Calculated properties

Co3Ir7 in C2/m, monoclinic
functional: r2SCAN
shear modulus: 173 GPa
Young's modulus: 436 GPa

Li2Pt in P6/mmm, (30-31) surface
functional: r2SCAN
work function: 2.93 eV

AsGe2Mg2P3 in C2, monoclinic
functional: HSE06
calculated band gap: 2.03 eV

Li7Ti5O12 in C2/m
functional: r2SCAN
energy of formation: -2.86 eV per atom